Calculations on MgHgSn2As4 (space group I-4) with r2SCAN+rVV10 yield a rms displacement at 298 K (Mg, c) of 0.131 Å, a rms displacement at 298 K (Mg, perpendicular to c) of 0.127 Å, a rms displacement at 298 K (Hg, c) of 0.164 Å, a rms displacement at 298 K (Hg, perpendicular to c) of 0.156 Å, a rms displacement at 298 K (Sn, c) of 0.105 Å and a rms displacement at 298 K (Sn, perpendicular to c) of 0.110 Å.

With r²SCAN, we obtain for CuAsTe (space group Pnma) a rms displacement at 298 K (Te, a) of 0.099 Å, a rms displacement at 298 K (Te, b) of 0.105 Å and a rms displacement at 298 K (Te, c) of 0.105 Å.

Calculations on InLaBa3Se6 (space group R-3c) with r2SCAN+rVV10 yield a rms displacement at 298 K (Ba, c) of 0.106 Å, a rms displacement at 298 K (Ba, perpendicular to c) of 0.106 Å, a rms displacement at 298 K (La, c) of 0.085 Å, a rms displacement at 298 K (La, perpendicular to c) of 0.102 Å, a rms displacement at 298 K (In, c) of 0.087 Å and a rms displacement at 298 K (In, perpendicular to c) of 0.102 Å.

With r²SCAN, we obtain for Ba3SrZn2W2O12 (space group R3m) a rms displacement at 298 K (Ba, c) of 0.077 Å, a rms displacement at 298 K (Ba, perpendicular to c) of 0.077 Å, a rms displacement at 298 K (Sr, c) of 0.106 Å, a rms displacement at 298 K (Sr, perpendicular to c) of 0.113 Å, a rms displacement at 298 K (Zn, c) of 0.078 Å and a rms displacement at 298 K (Zn, perpendicular to c) of 0.078 Å.